* Al2V4O13 [C2]: PBE formation enthalpy -2.45 eV atom⁻¹
* VLi₃S₄ [Pmn2₁]: r2SCAN formation enthalpy -1.24 eV atom⁻¹
* CoAgCl₄ [P2/m]: r2SCAN+U formation enthalpy -0.76 eV atom⁻¹
* C₃HS₂Cl₃ [P1̄]: r2SCAN+D4 volumetric mass density 2.01 g/cc, ΔE vs. competing phases 178 meV atom⁻¹
* BeLi₂O₂ [I4̄2d]: r2SCAN r2SCAN-calculated ε_inf 2.89
* Ti₃BeCs₂O₈ [P4̄m2]: r2SCAN formation enthalpy -2.97 eV atom⁻¹
* CrBaSe₂ [Pmmn]: r2SCAN volumetric mass density 5.21 g/cc, ΔE vs. competing phases 37 meV atom⁻¹, E_coh 4.16 eV atom⁻¹, DOS at EF 0.26 per eV per atom
* Ba₂NBr [R3̄m]: HSE06 calculated bandgap 1.91 eV
* Sc3V2F15 [P2/m]: r2SCAN+U net magnetic moment μ 0.00 μB/atom
* Au₂Pd₃Ni₂O₈ [P1̄]: r2SCAN formation enthalpy -0.59 eV atom⁻¹
* CaNi(SeO3)2 [C2/c]: r2SCAN+U energetic preference for ferromagnetism over the lowest-lying alternative ordering -1 meV per magnetic atom
* BZT (Ta₂ZnBa₃O₉): r2SCANh net magnetic moment μ 0.00 μB/atom
* SrTaF7 [P21/m]: r2SCAN net magnetic moment μ 0.00 μB/atom
* C15 Co₂Hf: r2SCAN shear modulus μ 90 GPa, Young modulus 232 GPa
* CdPtLi₄Ge₂ [R3m]: r2SCAN formation enthalpy -0.47 eV atom⁻¹
* RuMg₂LaO₆ [C2/m]: r2SCAN+rVV10 net magnetic moment μ 0.00 μB/atom
* ordered AuI₀.₅Br₀.₅ [C2/m]: r2SCAN+D4 formation enthalpy -0.06 eV atom⁻¹
* RbBeSbF6 [P21]: an optimally tuned hybrid (PBE-based) tuned short-range exact-exchange mixing parameter 47.6 %, spread of the Wannier function used for tuning 4.83 Å²
* HfGeO₄ [I4₁/a]: r2SCAN shear modulus μ 104 GPa, Young modulus 273 GPa
* Tc₂NdSi₂ [I4/mmm]: r2SCAN ΔE vs. competing phases 28 meV atom⁻¹, DOS at EF 0.82 per eV per atom
* PaTh₂O₆ [P3̄m1], temperature: 2400: PET-OMat average linear CTE (300–2400 K, MD with a universal MLIP) 16.4 ppm/°C, axial CTE anisotropy α_max − α_min (300–2400 K, universal MLIP MD) 2.0 ppm/°C
* LiBaSb [Pnma]: PBE volumetric mass density 4.76 g/cc, E_coh 3.02 eV atom⁻¹
* Fe₂KP₂ [I4/mmm]: r2SCAN formation enthalpy -0.48 eV atom⁻¹
* Bi₂O₃ [P3̄m1]: PBEsol net magnetic moment μ 0.00 μB/atom